Computed values

P63mc InN containing 2.0×10²¹ cm⁻³ of Te_N substitutional defects (6.25% of N sites), neutral dopants in a periodic supercell, undoped r2SCAN lattice parameters, without SOC / r2SCAN (remark: the same calculation in HSE06 missed its lab check) / optical effective mass along the c axis (undoped host, rigid bands, same electron concentration) 0.549 m₀ / optical effective mass perpendicular to the c axis (undoped host, rigid bands, same electron concentration) 0.590 m₀
antimony-doped 2H-MoSe2 (P63/mmc) at a doping level of 3.2×10²⁰ atoms/cm³ (1% Se-site substitution), layered bulk, neutral dopants in a periodic supercell, undoped r2SCAN+rVV10 lattice parameters, without SOC / r2SCAN on r2SCAN+rVV10 geometries (remark: the same calculation in HSE06 missed its lab check) / rigid-band optical effective mass of the undoped host along the c axis at the same hole density 1.24 m₀ / optical mass m*_opt normal to c (undoped host, rigid bands, same hole concentration) 0.864 m₀
wurtzite CdSe (P63mc) with Ga on 6.25% of the Cd sites (1.1×10²¹ cm⁻³), periodic array of neutral dopants, at the undoped r2SCAN+rVV10 lattice, no spin-orbit coupling / LAK on r2SCAN geometries (remark: the same calculation in HSE06 missed its lab check) / optical effective mass along the c axis (undoped host, rigid bands, same electron concentration) 0.451 m₀ / optical effective mass perpendicular to the c axis (undoped host, rigid bands, same electron concentration) 0.482 m₀
S-doped GaAlAs2 (P-4m2, 1.56% of As sites substituted, 3.4×10²⁰ cm⁻³), neutral dopants arranged periodically in an ordered alloy, fixed undoped r2SCAN cell, without spin-orbit interaction / LAK on r2SCAN geometries (remark: the same calculation in HSE06 missed its lab check) / optical effective mass along the c axis (undoped host, rigid bands, same electron concentration) 0.362 m₀ / optical effective mass perpendicular to the c axis (undoped host, rigid bands, same electron concentration) 0.290 m₀
Zn2SnO4 (P4122) with 6.25% of the Zn sites occupied by In (1.5×10²¹ cm⁻³), ordered array of neutral impurities, 6 nearest-neighbor O, pure host's r2SCAN lattice, local symmetry 2, spin-orbit coupling neglected / TASK on r2SCAN geometries (remark: the same calculation in HSE06 missed its lab check; another form is close in energy, and other methods may prefer it) / optical effective mass along the c axis (undoped host, rigid bands, same electron concentration) 0.482 m₀ / optical effective mass perpendicular to the c axis (undoped host, rigid bands, same electron concentration) 0.489 m₀
InGaZnO4 (R3m) with B on 6.25% of the Zn sites (7.7×10²⁰ cm⁻³), crystal with Ga and Zn in separate layers, periodic array of neutral dopants, at the undoped r2SCAN lattice, site symmetry m, no spin-orbit coupling / TASK on r2SCAN geometries (remark: the same calculation in HSE06 missed its lab check; another form is close in energy, and other methods may prefer it) / optical effective mass along the c axis (undoped host, rigid bands, same electron concentration) 0.414 m₀ / optical effective mass perpendicular to the c axis (undoped host, rigid bands, same electron concentration) 0.396 m₀
2H-MoTe2 (P63/mmc) with As on 1% of the Te sites (2.6×10²⁰ cm⁻³), bulk layered crystal, periodic array of neutral dopants, at the undoped r2SCAN+rVV10 lattice, no spin-orbit coupling / r2SCAN on r2SCAN+rVV10 geometries (remark: the same calculation in HSE06 missed its lab check) / rigid-band optical effective mass of the undoped host along the c axis at the same hole density 1.85 m₀ / optical mass m*_opt normal to c (undoped host, rigid bands, same hole concentration) 1.14 m₀
GaAlAs2 (P-4m2) with Si on 1.56% of the As sites (3.4×10²⁰ cm⁻³), ordered alloy, periodic array of neutral dopants, at the undoped r2SCAN lattice, no spin-orbit coupling / LAK on r2SCAN geometries (remark: the same calculation in HSE06 missed its lab check) / rigid-band optical effective mass of the undoped host along the c axis at the same hole density 0.482 m₀ / optical mass m*_opt normal to c (undoped host, rigid bands, same hole concentration) 0.484 m₀
Te-doped Si3Ge (P-4m2, 1.04% of Si sites substituted, 3.8×10²⁰ cm⁻³), chemically ordered alloy, supercell of neutral dopants, mm2 dopant site with 2 Si and 2 Ge nearest neighbors, lattice constants from undoped r2SCAN, SOC not included / TASK on r2SCAN geometries (remark: the same calculation in HSE06 missed its lab check; another form is close in energy, and other methods may prefer it) / optical effective mass along the c axis (undoped host, rigid bands, same electron concentration) 0.404 m₀ / optical effective mass perpendicular to the c axis (undoped host, rigid bands, same electron concentration) 0.450 m₀
GaAlAs2 (P-4m2) containing 1.4×10²¹ C atoms/cm³ in place of 6.25% of the As atoms, neutral dopants arranged periodically in an ordered alloy, fixed undoped r2SCAN cell, without spin-orbit interaction / TASK on r2SCAN geometries (remark: the same calculation in HSE06 missed its lab check) / rigid-band optical effective mass of the undoped host along the c axis at the same hole density 0.503 m₀ / optical mass m*_opt normal to c (undoped host, rigid bands, same hole concentration) 0.503 m₀
Te-doped Si3Ge (P-4m2, 3.12% of Ge sites substituted, 3.8×10²⁰ cm⁻³), neutral dopants arranged periodically in an ordered alloy, fixed undoped r2SCAN cell, without spin-orbit interaction / LAK on r2SCAN geometries (remark: the same calculation in HSE06 missed its lab check) / optical effective mass along the c axis (undoped host, rigid bands, same electron concentration) 0.439 m₀ / optical effective mass perpendicular to the c axis (undoped host, rigid bands, same electron concentration) 0.465 m₀
wurtzite CdSe, space group P6₃mc (No. 186), doped with Br at 1.39% of the Se sites (2.4×10^20 cm^-3), without spin-orbit coupling, r2SCAN+rVV10 cell size and shape kept as before doping, periodically spaced neutral dopants / r2SCAN (remark: the same calculation in HSE06 missed its lab check) / optical effective mass along the c axis (undoped host, rigid bands, same electron concentration) 0.243 m₀ / optical effective mass perpendicular to the c axis (undoped host, rigid bands, same electron concentration) 0.270 m₀